Simulation summary

Task: estimate the PBEsol result for CdHgSTe(11-20) surface [P3m1, no. 156] (6.7 Å film).
Answer: EA 4.1 eV

Q: What does PBE give for cadmium oxide [F-43m, no. 216]?
A: The calculated band gap is 0.0 eV.
Measurements on CdO (Fm-3m) find an optical gap of 2.3 eV.

Q: What does r2SCAN+D3(BJ) give for PdTaNbS6 [Cm, no. 8]?
A: The average interlayer spacing is 5.811 Å.

Task: estimate the LDA result for a neutral vacant O site (Va_O) (next to 3 Mg and 3 Zn) in Mg3Zn2O5 [C2/m, no. 12] (30-atom cell, from the pure elements).
Answer: ΔE_f 5.7 eV

Task: estimate the r2SCAN+rVV10 result for Bi substituting for Mo (site 1 of 3) in WMo3S2Se6 [Cm] (1 in 6) (remark: doubtful).
Answer: total spin magnetic moment of the cell 0.987 μ_B

Q: What does HSE03 give for Sr4Se3S [Pm-3m, no. 221]?
A: The calculated band gap is 2.9 eV.

Q: What does PBE give for Cd substituting for Hg (Cd_Hg) in mercury selenide [P3221, no. 154] (1 in 12)?
A: The substitution energy E_sub is -0.6 eV.

Q: What does HSE06@PBE give for GaAl2P3 [I-4m2, no. 119]?
A: The calculated smallest valence-to-conduction band gap at the same k-point is 2.592 eV.